Computed values

HSE06 + transition-state theory with r2SCAN prefactors gives a N<sub>2</sub>_i molecule in a-In-Ga-Zn-O at an In:Ga:Zn atomic ratio of 2:3:1 (mean across sites adjacent to voids) (remark: a learned potential made the glass; not checked against measurements; a lower hop is often missed; one hop doesn't show how mobile it is) a log10 k for the minimum-barrier hop of N<sub>2</sub> to a new site (k in s⁻¹), q = 0, at 100 °C of -16.2, a log10 k for the minimum-barrier hop of N<sub>2</sub> to a new site (k in s⁻¹), q = 0, at 250 °C of -8.0 and a log10 k for the minimum-barrier hop of N<sub>2</sub> to a new site (k in s⁻¹), q = 0, at 400 °C of -3.4.